Calculations on hcp rhenium ((11-20) plane strained biaxially by +3%, remaining dimensions unchanged) with DFT-PBE yield a mean distance to the closest neighbouring atom of 2.775 Å, a shortest Re–X distance (X in the first shell) of 2.775 Å and a maximum first-shell bond length around rhenium of 2.837 Å.